O vacancy with added 2 H near the interface of amorphous HfO2 on monolayer WSe2, 2.0 Å into the amorphous HfO2 from interface 1 by HISS (remark: one site in one model; shallow levels aren't counted; the passivant doesn't stay bonded at the defect; a nearby site is lower; a lower state of another sort isn't counted) → equilibrium charge state at EF = E_VBM of monolayer WSe2 4 e, thermodynamically stable charge state q at EF = Ec of monolayer WSe2 0.00 e
Se vacancy near the interface of h-BN on monolayer WSe2, 1.6 Å into the monolayer WSe2 from interface 2, at a site bonded to 3 W by r2SCAN+rVV10 (remark: one site in one model; shallow levels aren't counted) → equilibrium charge state at EF = E_VBM of monolayer WSe2 0.00 e, thermodynamically stable charge state q at EF = Ec of monolayer WSe2 -1 e